{"formula": "HfZrN₂O", "sg": "I4mm, No. 107", "xc": "GGA-PBEsol", "mean atomic volume [Å³/atom]": 17}